{"formula": "Os", "sg": "P6₃/mmc, no. 194", "case": "Re at a substitutional site", "xc": "r2SCAN", "remark": "not checked against measurements", "heat of solution of Re from bulk rhenium [eV]": -0.36}
{"formula": "aqueous conversion of [Cu(C4H5NO4)(H2O)2] (square pyramidal, doublet, ligand bound by 1 amine N and 2 carboxyl O) to [Cu(C4H5NO4)(H2O)3] (square pyramidal, doublet, ligand bound by 1 amine N and 1 carboxyl O)", "case": "balanced by liquid water; ligand, in any protonation state: L-aspartate", "xc": "ωB97M-V/SMD//B3LYP-D4 with no outer waters", "remark": "not checked against measurements", "ΔG° at 25 °C [kJ/mol]": 2.0}